DFT results

Formula & Symmetry & System & Method & Remark & Average electron effective mass [m₀] \\
\hline
ordered Pb$_{3}$CdS$_{1.5}$Se$_{2.5}$ & Pm & - & r2SCAN meta-GGA & doubtful & 0.18 \\
O$_{8}$Si$_{3}$Zr & Cmmm & - & DFT-LDA & - & 0.88 \\
ordered Cd$_{0.5}$Zn$_{0.5}$Se & P$\bar{4}$m2 & - & DFT-LDA & - & 0.05 \\
BiCl$_{12}$Cs$_{4}$Ta & R$\bar{3}$m & - & DFT (PBE) & doubtful: the result may have an error that comes from the set-up or the analysis & 5.03 \\
ordered Hf$_{0.25}$Ti$_{0.25}$Zr$_{0.5}$O$_{2}$ & Immm & - & r2SCAN meta-GGA & doubtful & 1.38 \\
SnO & Pmn21 & - & rev-vdW-DF2 & - & 0.34 \\
NaNbO$_{3}$ & Amm2 & uniaxial strain ∥ [010]: -1% & WC & - & 0.47 \\
F$_{3}$ISn$_{2}$ & Cmcm & uniaxial strain ∥ [100]: -0.5% & DFT (PBEsol) & - & 0.37 \\